Calculations on Cs2SnCdI6 (P4/m) (biaxially strained by +1.5% in the (100) plane) with HSE06@PBE yield a calculated E_gap of 1.27 eV.